Calculated properties

tetragonal Y2TaNi9 [#123] was studied in r²SCAN, where its unscreened free-carrier plasma energy ħω_p equals 3.07 eV, its lowest bare plasma energy over all polarisations equals 2.96 eV, its lowest plasmon frequency equals 14.83 eV, its fraction of incident sunlight absorbed by an opaque specimen equals 42 %, its light transmittance τv of a 10 nm layer equals 12 % and its hyperbolic window width equals 0.00 eV. Within r²SCAN, tetragonal BaIrPdGa2 [#129] is found to have an Im ε_inter at ħω = 3 eV of 9.9 and an Im ε_inter at ħω = 5 eV of 4.6. Within r²SCAN, tetragonal CaIr4B4 [#86] is found to have an elastic constant C11 of 287 GPa, an elastic constant C12 of 185 GPa, an elastic constant C13 of 210 GPa, an elastic constant C33 of 377 GPa, an elastic constant C44 of 89.0 GPa and an elastic constant C66 of 103 GPa. orthorhombic VCr2Pt8 [#71] was studied in r²SCAN, where its formation enthalpy equals -0.34 eV atom⁻¹.